Calculated properties

initially bare Ge(100), with buckled dimers (p(2×2)), then modified (added Cl: 9.4 per nm²), recoil ejection of GeCl3 from the surface, kick along the outward normal to the group GeCl3 as a whole, which has 1 Ge-Ge bond to the surface and whose Ge lies 1.39 Å below the highest atom, 1.28 nm² cell at 0 K
functional: r2SCAN+rVV10 on r2SCAN geometries
remark: the same calculation in r2SCAN missed its lab check on differences between elements' cohesive energies
neutral GeCl3 removal energy at frozen geometry: 2.54 eV

hydroxylated MgO(111), with 13.1 bridging OH per nm², recoil ejection of Mg from the surface, kick along the outward normal to the Mg atom, which has 6 Mg-O bonds to the surface and lies 2.02 Å below the highest atom, 0.91 nm² cell at 0 K
functional: PBEsol on r2SCAN geometries
remark: not checked against measurements
energy cost of removing a neutral magnesium atom with all atomic positions fixed: 11.42 eV

TiN(100) with each replaced N exchanged for 2 O, 5.6 per nm², starting from the bare surface, recoil ejection of TiO from the surface, kick along the outward surface normal applied to TiO as a unit, bridging ligands included, 3 Ti-N, 2 Ti-O and 1 O-Ti surface bonds, Ti 1.77 Å beneath the topmost atom, 0.71 nm² supercell, T = 0 K
functional: DFT (r2SCAN)
remark: not checked against measurements
neutral TiO removal energy at frozen geometry: 9.21 eV

m-HfO2(001) (bare, reconstructed), recoil ejection of Hf from the surface, recoil of an Hf lying 0.92 Å below the topmost atom (5 Hf-O bonds to the surface) at 50° to the outward normal, random open azimuth, 1.06 nm² supercell at 0 K
functional: RPBE on r2SCAN geometries
remark: not checked against measurements
energy cost of removing a neutral hafnium atom with all atomic positions fixed: 21.19 eV

(110) surface of molybdenum, initially bare, with 7.2 bromine atoms added per square nanometer, recoil ejection of MoBr from the surface, outward kick normal to the surface on all of MoBr including shared ligands, 10 Mo-Mo, 1 Mo-Br, 2 Br-Mo bonds to the surface, Mo 2.07 Å below the highest atom, A = 0.84 nm², T = 0 K
functional: r2SCAN+rVV10 on r2SCAN geometries
remark: the same calculation in r2SCAN missed its lab check on differences between elements' cohesive energies
neutral MoBr removal energy at frozen geometry: 8.76 eV